{"compound": "Mg2Ti4CN", "space_group": "P-3m1", "method": "vdW-DF-cx", "density of states within about 0.4 eV of the Fermi level [states/eV per atom]": 0.714}
{"compound": "Cu3Sn", "system": "(111)-oriented film, about 9 Å thick", "method": "PBEsol", "density of states within about 0.2 eV of the Fermi level [states/eV per atom]": 0.437}